Simulation summary

orthorhombic Ta3N5, Ir dopant on a Ta site, 8f position, CN = 6 (N), average neighbour distance 2.09 Å
functional: HSE06
shortest Ir–N bond length, q = +6: 1.75 angstrom
Ir off-site displacement, q = +6: 0.29 angstrom
shortest Ir–N bond length, q = +5: 1.82 angstrom
Ir off-site displacement, q = +5: 0.24 angstrom
shortest Ir–N bond length, q = +4: 1.89 angstrom
Ir off-site displacement, q = +4: 0.17 angstrom